Calculated properties

Q: What does OFR2 give for TlSe-type GaInTe₂?
A: The calculated energy gap between occupied and unoccupied states is 0.000 eV.

Task: estimate the r2SCAN+D3(BJ)-ATM result for a neutral vacant Pd site (site 2 of 3) in Sn₃Pd₄SrBa₂ in No. 115 (30-atom supercell, elemental reference states) (remark: doubtful: it includes the strain energy of another functional's geometry).
Answer: defect formation energy 1.32 eV

Task: estimate the mBEEF result for a neutral As interstitial in GaIn₂As₃ in No. 4 (periodic cell with 24 atoms) (remark: doubtful: the moment doesn't fit the electron count, so bands are partly filled on this k-mesh).
Answer: net μ_spin per cell 0.889 μ_B and largest local spin magnetic moment μ_spin 0.159 μ_B

Q: What does r2SCAN+rVV10 give for the (10-10) SnNiSc surface in No. 189 (film 12.3 angstroms in thickness)?
A: The surface energy σ is 1.80 J/m^2.

Q: What does DFT (PBEsol) give for a substitutional Cd impurity at the Tl site (site 1 of 2) in Tl₂YAcSe₄ in No. 10 (on 1 of 8 sublattice sites) (remark: doubtful: the moment doesn't fit the electron count, so bands are partly filled on this k-mesh)?
A: The calculated width of the largest electronic gap close to E_F is 0.632 eV and the calculated energy gap between occupied and unoccupied states is 0.000 eV.

Task: estimate the DFT (PBEsol) result for In₂Cu₃Pd₄ in No. 12.
Answer: lowest Γ-point phonon frequency excluding acoustic modes (imaginary reported as negative) 62.65 cm^-1

Task: estimate the hybrid DFT (HSE06) result for a substitutional Zn impurity at the Pd site in Au₆PdTi in No. 12 (on 1 of 4 sublattice sites).
Answer: electronic DOS in a window of about ±0.4 eV centered on the Fermi energy 0.392 states/eV per atom

Q: What does vdW-DF-cx give for the (010) surface of TaWSi in Ima2 (9.0 Å film)?
A: The electronic DOS in a window of about ±0.2 eV centered on the Fermi energy is 0.863 states/eV per atom.

Q: What does DFT (PBEsol) give for the (110) PtMgLiSb surface in No. 216 (film 4.6 angstroms in thickness)?
A: The electronic DOS in a window of about ±0.2 eV centered on the Fermi energy is 0.358 states/eV per atom.

Task: estimate the DFT (r2SCAN) result for a (100) slab of Al₃Ag₄ (parent-cubic {211} orientation, thickness of about 11 Å, with replacement of the outermost silver by lithium).
Answer: work function φ 3.05 eV

Task: estimate the PET-MAD-S 1.6 (machine-learned potential) result for In₃Te₂ in No. 166.
Answer: bulk modulus K 31 GPa

Task: estimate the optPBE-vdW result for the (100) surface of La2RuZn4 in P4/nmm (3.5 Å film).
Answer: electronic DOS in a window of about ±0.2 eV centered on the Fermi energy 0.788 states/eV per atom